DFT results

- K2CuIrH6(11-20) surface in P-3m1, no. 164, 5.6 Å film: HSE06 E_vac − E_CBM 1.38 eV
- ordered In0.8Ga0.2As0.6Sb0.4(010) surface in Cm, no. 8, 8.7 Å film: r²SCAN E_vac − E_CBM 3.81 eV